{"compound": "Nb3MoC4", "space_group": "#166", "method": "vdW-DF-cx", "remark": "doubtful: it includes the strain energy of another functional's geometry", "formation energy [eV/atom]": -0.49}
{"compound": "Rb2I3BrF2", "space_group": "#107", "method": "PBEsol", "formation energy [eV/atom]": -1.47}